First-principles data

At the r2SCAN+rVV10 level, the (100) facet of ZrTi5N6 (C2/m) (6.4 Å film) shows a surface energy γ of 1.99 J m-2.